Simulation summary

- H interstitial near the amorphous Al2O3/amorphous Si3N4 interface, 2.3 Å from interface 2 in a-Si3N4, bonded to 1 N for q = +1 and to 1 Al + 1 Si for q = -1, EF at the VBM of a-Si3N4, relative to H2 molecules: DFT-HSE06 (remark: one site in one model; the H stays a proton, with its electrons on the stack's own atoms; not checked against measurements) formation energy of the 0 charge state 1.81 eV
- Ti5Si3 (P63/mcm), interstitial sulfur diffusion, parallel to [001], where diffusion is fastest: RPBE + harmonic transition-state theory on rescaled r2SCAN geometries and vibrations (remark: not checked against measurements; a lower path may have been missed) log10 of the diffusion coefficient in m²/s at 100 °C -48.2, log10 of the diffusion coefficient in m²/s at 400 °C -29.5, log10 of the diffusion coefficient in m²/s at 800 °C -20.8, diffusion activation energy Q (from the slope of the Arrhenius plot at 400 °C) 3.10 eV, log10 of the diffusion pre-exponential factor D0 (m²/s) at 400 °C -6.3
- perovskite CaTiO3 with 1 Bi and 1 Li both substituting for Ca per 8 formula units, unstressed, most stable arrangement identified, Pm space group, pseudo-cubic notation with a ≤ b ≤ c: DFT-PBEsol (remark: the same calculation in PBEsol on the r2SCAN+rVV10 structure missed its lab check) ion-clamped dielectric constant in the a direction 6.38, bb component of the electronic dielectric tensor 6.32, cc component of the high-frequency dielectric tensor ε∞ 6.09
- reaction Ru(C2H5)Cp(CO)2* → Ru(C2H4)Cp(CO)2* + H* on Ru(0001): harmonic transition-state theory on r2SCAN+rVV10//rev-vdW-DF2 (remark: the same calculation in rev-vdW-DF2 missed its lab check on barriers; a ligand is bound by another atom than usual; an adsorbate's ring lies on the surface, and has nearly left its metal) log₁₀(k_−1/s⁻¹), reverse step, per site with θ = 1 for each reacting adsorbate, T = 300 °C -8.1
- a-HfO2 surface, F surface density 6.7 nm⁻², ligand transfer F* + B(CH3)3 → CH3* + BF(CH3)2, which hands CH3 to a top Hf atom (originally bonded to 5 F and 1 O), surface area of 1.19 nm² per cell: transition-state theory on rev-vdW-DF2//r2SCAN+rVV10 (remark: r2SCAN+rVV10 missed its lab check on barriers; a lower path may exist; one patch of a glass that a learned potential made; the products lie above the transition state; the surface is metastable, as it has a lower form) lg(r/s⁻¹) per free surface site at 150 °C, starting from the gas at a pressure of 1 Torr -6.7, lg(r/s⁻¹) per free surface site at 250 °C, starting from the gas at a pressure of 1 Torr -5.4, lg(r/s⁻¹) per free surface site at 350 °C, starting from the gas at a pressure of 1 Torr -4.6, log10 of the rate constant (s⁻¹) from the adsorbed state at 150 °C 2.3, log10 of the rate constant (s⁻¹) from the adsorbed state at 250 °C 4.4, log10 of the rate constant (s⁻¹) from the adsorbed state at 350 °C 5.8
- MoS2 (P63/mmc), 2H polytype, in shear on (0001) along [1-100], other stresses relaxed: rev-vdW-DF2 Cauchy shear stress τ under 1.4% shear deformation 0.22 GPa, Cauchy shear stress τ under 2.4% shear deformation 0.38 GPa, Cauchy shear stress τ under 3% shear deformation 0.44 GPa, Cauchy shear stress τ under 3.5% shear deformation 0.50 GPa, Cauchy shear stress τ under 4.4% shear deformation 0.55 GPa, Cauchy shear stress τ under 5.2% shear deformation 0.59 GPa
- Ge(111), with one H on each top Ge atom, etch step (*Ge)SiH(OH)2 + HF(g) + H2O(g) → *GeH + H2O(g) + SiHF(OH)2(g) (HF breaking the last Si-Ge back bond, with H2O as the proton's relay), 1.25 nm² cell: transition-state theory on HSE06-D3(BJ)//r2SCAN+rVV10 (remark: r2SCAN+rVV10 missed its lab check on barriers) log10 of the rate constant in s⁻¹ for reaction from the adsorbed state at 25 °C -7.8, log10 of the rate constant in s⁻¹ for reaction from the adsorbed state at 250 °C 0.3, log10 of the rate constant in s⁻¹ for reaction from the adsorbed state at 600 °C 4.6
- a Ge dangling bond (backed by two Si and one Ge) near the interface of SiO2 on relaxed Si0.75Ge0.25(001), 1.4 Å into the Si0.75Ge0.25 from interface 1, total charge 0, reaction: Ge• + H2 → Ge-H + H: DFT-r2SCAN (remark: one path at one site in one model; the same calculation in HSE06 missed its lab check) ΔE of reaction, isolated reactants to isolated products 1.59 eV
- interstitial O near the interface of amorphous ZrO2 on amorphous Al2O3, 0.2 Å into the amorphous Al2O3 from interface 2, bonded to 1 Al + 1 O + 2 Zr at charge 0, bonded to 2 Al + 1 Zr at charge -2, Fermi level at the VBM of amorphous ZrO2, against O2 molecules: HISS (remark: one site in one model; not checked against measurements) formation energy of the 0 charge state 0.70 eV, formation energy of the -1 charge state 3.71 eV
- 4H-SiC (P63mc), Sc on Si's site next to vanadium (V, which isn't a vacancy) on Si's site, 4H polytype, charge -1, spin 1/2, on the quasi-cubic site of Si and the quasi-cubic site of Si, about C1 symmetry, nucleus: Si with 4 C at 1.87 to 1.90 Å, 3.05 Å from the atom with the most spin, mean of 2 alike: DFT-HSE06 (remark: the isotropic part lacks core polarization) smallest-magnitude principal value of the ²⁹Si hyperfine tensor -27.1 MHz, median-magnitude eigenvalue of A(²⁹Si) -27.5 MHz, silicon-29 hyperfine interaction along the principal axis of strongest coupling -32.0 MHz
- interstitial fluorine just below the Co/Si-terminated (100) surface of CoSi, 1.3 F/nm², most stable site at a depth of 2.15–4.3 Å: rev-vdW-DF2 maximum displacement of the host atoms 0.90 Å, energy penalty for host lattice deformation 2.24 eV
- θ-Al2O3 (C2/m), magnesium substitutional on aluminum adjacent to a fluorine substitutional on oxygen, charge -1, spin 1/2, on the O site with 3 Al at a mean 1.83 Å and the Al site with 6 O at a mean 1.93 Å, about C1 symmetry, nucleus: Al with 4 O at 1.74 to 1.84 Å, 2.63 Å from the atom with the most spin: DFT-HSE06 (remark: this charge is never the stable one; the isotropic part lacks core polarization) ²⁷Al isotropic hyperfine coupling constant 161 MHz, ²⁷Al dipolar hyperfine coupling b (A∥ = a_iso + 2b) 13.7 MHz
- Br substituted for one Si atom 0.3 Å below the Si-terminated C49-TiSi2(021) surface, a < c < b setting, Br displaced off-site: rev-vdW-DF2 (remark: this method missed its lab check on pure metals; the real surface would probably be partly covered by its own adatoms) Br_Si defect formation energy with chemical potentials fixed by gas-phase HBr minus ½ H2 for Br and the elemental solid for Si -1.02 eV, segregation energy E_seg with respect to the same type of site at a depth of 5.1 Å (negative if this site is favoured) -3.60 eV
- GaSb, lead substitutional on gallium: DD-RSH-CAM (remark: this method missed its lab check) maximum stable charge state 1 e, lowest stable charge state -1 e
- AlN, vacant aluminum site adjacent to a carbon substitutional on nitrogen, spin-polarized, total moment 0 μB at charge state -2 and 1 μB at charge state -3, not the lowest-energy structure but a metastable one at charge state -2: HISS (remark: the pair isn't bound at some charges) configuration-coordinate difference ΔQ between the q = -2 and q = -3 equilibrium geometries 1.33 amu^½ Å, maximum atomic displacement between charge states -2 and -3 0.13 Å
- I-doped 2H-WS2 (P63/mmc) with 2.08% of S sites substituted (7.7×10²⁰ cm⁻³), bulk layered material, ordered neutral dopants, lattice constants fixed at pristine r2SCAN+rVV10 values, SOC neglected: TASK on r2SCAN+rVV10 geometries (remark: not checked against measurements; its carriers are neither clearly free nor bound) separation above the conduction band edge of the valley at 0.25 of the way from K to H, undoped host 0.022 eV, change on doping in the energy of the conduction valley at 0.25 of the way from K to H relative to the band edge 0.140 eV
- an extra Ar atom in amorphous WSi2, mean over cells, without zero-point energy: PBEsol on rescaled r2SCAN geometries (remark: not checked against measurements; a site's energy may be too low, if the glass itself settled; a cell of the glass isn't fully settled; the settled glass's own saddles weren't calculated, which makes the barrier unsure; a most stable site has a host atom moved to another place, and a lower one may have been missed; the chain of hops may not join up in DFT; for H in metallic glasses such barriers are mostly above the measured ones; a learned potential made the glass) activation energy of the diffusion coefficient 4.56 eV
- amorphous Ga-Zn oxide (Ga:Zn = 1:2), O atom (neighbours Zn at 1.90 Å (which has 4 O), Zn at 1.98 Å (4 O), Zn at 1.98 Å (4 O), Zn at 2.03 Å (4 O)), defect-free, quenched sample 4, 1 eV broadening, energy scale calibrated to ZnO's measured peak: LAK with a full core hole on r2SCAN geometries (remark: such values missed their lab check; a learned potential made the glass) oxygen K-edge XAS onset (0.25 Mb cross-section threshold) 532.19 eV, centre of gravity of the oxygen K-edge X-ray absorption spectrum over 528–548 eV 538.41 eV, O K-edge XAS peak position (1st of 3 peaks) 534.9 eV, absorption peak position E_peak at the O K edge (peak 2 of 3) 542.5 eV, O K-edge absorption peak energy (3rd of 3 peaks) 545.7 eV
- fluorinated bixbyite In2O3(111), with 3.4 F per nm², ligand transfer F* + SOCl2 → Cl* + SOFCl, which hands Cl to a top In atom (originally bonded to 3 O and 3 F), 1.78 nm² cell: ωB97M-V//r2SCAN+rVV10 (remark: not checked against measurements; the reagent may bind far more strongly at the surface's O) adsorption energy of the unreacted molecule (negative = exothermic) -0.98 eV
- amorphous oxide of In and Ga in the atomic ratio 2:1, O atom (neighbours Ga at 1.89 Å (which has 4 O), Ga at 1.95 Å (5 O), In at 2.11 Å (6 O)), non-defective cell, melt-quench realization 8: r2SCAN ΔSCF (remark: not checked against measurements; a learned potential made the glass) oxygen 1s core-level binding energy minus its mean value in the film without defects 0.40 eV
- monoclinic ZrO2 (P21/c), titanium substitutional on zirconium adjacent to a calcium substitutional on zirconium, charge -1, spin 1/2, about C1 symmetry, nucleus: O with 3 Zr at 2.16 to 2.20 Å and 1 O at 2.17 Å, with the most spin: PBEsol on HSE06 geometries (remark: this charge is never the stable one) isotropic hyperfine interaction with the oxygen-17 nucleus -45.0 MHz, electron–nuclear dipolar coupling constant T for ¹⁷O (A∥ = A_iso + 2T) -78.2 MHz, ¹⁷O quadrupole coupling constant -7.13 MHz, integrated spin magnetization in the atom's Voronoi volume 0.501 electrons
- atomic I adsorbed on Ir(111) precovered with 1.9 hfac per nm², 1.61 nm² cell, hfac: hexafluoroacetylacetonate: optB88-vdW//rev-vdW-DF2 (remark: the same calculation in rev-vdW-DF2 missed its lab check on clean surfaces) energy of adsorption (negative = exothermic) -2.99 eV
- the aqueous oxidation of the Al-P bond of AlCl2(H2O)-PH2 (a cluster model of AlP) by Br2, 3 further explicit waters, etchant at 1 mol/L, multistep oxidation: PBE0-D3(BJ)/SMD//B3LYP-D4 (remark: this method missed its lab check; includes the metal's uptake of water; the metal may hold too few waters) ΔG(separated reactants → reactant complex) at 25 °C -12.8 kJ mol⁻¹, Gibbs energy of the intermediate relative to the separated reactants (with the bond whole and no new group other than water on the metal after the oxidant has split, 25 °C) -245.1 kJ/mol, G_rel(TS2) at 25 °C (Al–P bond rupture, isolated reactants = 0) -236.5 kJ mol⁻¹, G(product complex) − G(separated reactants) at 25 °C -261.4 kJ mol⁻¹
- the aqueous cleavage of the Si-Ge bond of Si(GeH3)(OH)2-GeH3 (a cluster model of SiGe) by OH⁻, 1 further explicit water, etchant at 1 mol/L, associative path: r2SCAN-D4/SMD//B3LYP-D4 (remark: this method missed its lab check; with so few waters the separated reactants lie too high, so the etchant seems too reactive) G(product complex) − G(separated reactants) at 25 °C -120.4 kJ mol⁻¹